Calculated properties

1. bilayer of GaSe-type GaInS2 (S-In-Ga-S from the bottom) on GaSe sliding from AbbA BccB to AbbA CaaC stacking, site order bottom to top, uppercase = anion, coherently strained layers: r2SCAN+rVV10 (remark: not checked against measurements; the shear stress is rough) peak interlayer shear stress (out of AbbA CaaC stacking) 291 MPa
2. formation of OOH* and H* from H2O2* on the Mo(110) slab with Cp preadsorbed at a surface density of 2.3 nm⁻², in-plane cell area 1.75 nm²: rev-vdW-DF2 (remark: this method missed its lab check on clean surfaces' barriers; only an estimate, as no saddle converged; a reactant or product has no intact minimum; the clean surface's cell may differ in width; the clean surface's value is doubtful) transition-state energy relative to that on the clean surface, both referenced to the gas phase -0.72 eV
3. bare MgO(100), band of the C-H stretch of CH3 bonded to N (the 2nd highest in wavenumber of 3 such; 2 modes per cell) at the reacting site after the step SiMe3(NMe2) → SiMe3* + NMe2*, in-plane cell area of 1.4 nm²: rev-vdW-DF2 (remark: the product may have lower forms) average bond length for the stretching mode 1.119 Å
4. CuAu-ordered GaAlAs2 (P-4m2), interstitial Mn, an ordered alloy: DD-RSH-CAM (remark: a lower state may be missing; this method missed its lab check) most positive stable charge 2 e, lowest thermodynamically stable charge state 0.00 e
5. gaseous ZrO(OH)2, name: dihydroxooxozirconium: G0W0@ωB97X-D3(BJ)//ωB97X-D3(BJ) (remark: not checked against measurements) ionisation energy of occupied level 7, counted from the highest, degenerate levels grouped 25.5 eV, ionisation energy of occupied level 8, counted from the highest, degenerate levels grouped 30.0 eV, ionisation energy of occupied level 9, counted from the highest, degenerate levels grouped 37.7 eV
6. additional cobalt atom in the amorphous Y2O3 matrix, charge state -1, averaged over the lowest-energy site in each cell: r²SCAN (remark: this method missed its lab check; a learned potential made the glass; charge or spin leaves the guest in some cells) distance between Co and the closest atom 1.91 Å
7. a-InGaZnO (In:Ga:Zn = 1:1:4), Ga atom (bonded to 4 O; 2.44 Å from the defect) at interstitial H (charge +1; as a hydroxyl; nearest metals Zn at 2.3 Å, Ga at 2.4 Å, Zn at 2.5 Å, Ga at 2.6 Å and Zn at 3.1 Å): HSE06 on r2SCAN geometries (remark: such values missed their lab check; a learned potential made the glass; includes a lasting rearrangement of the glass) ⁷¹Ga quadrupolar coupling constant C_Q -14.3 MHz
8. α-Al2O3 (#167), Ca-Y pair (CaAl–YAl), charge 0, spin 1/2, about C1 symmetry, nucleus: Al with 6 O at 1.84 to 1.98 Å, 1.98 Å from the atom with the most spin: HSE06 (remark: the isotropic part lacks core polarization) smallest-magnitude principal value of the ²⁷Al hyperfine tensor -9.35 MHz, principal ²⁷Al hyperfine coupling of second-largest magnitude -14.5 MHz, principal ²⁷Al hyperfine coupling of largest magnitude -14.7 MHz
9. bixbyite In2O3 (Ia-3), Al on In's site next to Mo on In's site, in its lowest form at each charge: r²SCAN (remark: the supercell may bias an open shell's anisotropy; not checked against measurements) (dE_f/dε_∥)_min over orientations, (001) biaxial strain, tension positive, q = +1, EF = E_VBM 155 meV/%, biaxial strain coefficient of the defect formation energy ((001) plane, tensile positive), highest value over all orientations, charge state +1, Fermi energy at the valence-band edge 175 meV/%, minimum ∂E_form/∂ε over orientations, uniaxial tension along [110] with lateral relaxation, charge state +1, Fermi level at Ev 41 meV/%, formation energy change per unit tensile strain under [110] uniaxial stress, highest value over orientations, q = +1, EF at the valence band maximum 77 meV/%
10. YAG (Y3Al5O12) (Ia-3d), Ir on Al's site, on the 16a site with 6 O neighbours at a mean 1.92 Å: r2SCAN with HSE06 band edges (remark: spin-orbit coupling matters here, and is left out; less sure for a partly filled d or f shell; the host's gap may be too narrow) (+2/+1) charge transition level above the VBM 1.61 eV, (+2/+1) charge transition level below the CBM 4.64 eV, (+1/0) charge transition level above the VBM 2.71 eV, (+1/0) charge transition level below the CBM 3.55 eV
11. α-cristobalite SiO2(101) slab with 4.9 single Si–OH groups per square nanometer of surface, reaction O-H* + AlH3(NMe3) → O-AlH2(NMe3)* + H2 (first ligand exchange), in-plane supercell area of 1.63 nm²: r2SCAN+rVV10 (remark: not checked against measurements) ΔE_ads of the pre-reaction complex (negative when bound) -0.78 eV, ΔE_rxn (separated reactants → separated products) -2.03 eV, reaction energy from separated reactants to separated products at the most favorable site found -2.16 eV, energy change on going from infinitely separated reactants to surface-bound products, before any desorb -2.10 eV, ΔE for desorption of the volatile product 0.07 eV
12. reaction RuCp2* → Ru(cyclo[CCHCHCHCH])(Cp)* + H* on Al-terminated RuAl(100) precovered with 14.9 Al per nm², in-plane cell area 1.61 nm²: rev-vdW-DF2 (remark: the layer is metastable; DFT didn't follow the whole path) C-H bond length in the transition state (breaking bond) 1.65 Å, transition-state imaginary-mode wavenumber with immobile slab atoms, sign dropped 922 cm^-1, net adsorbate charge at the transition state from Bader analysis -2.35 e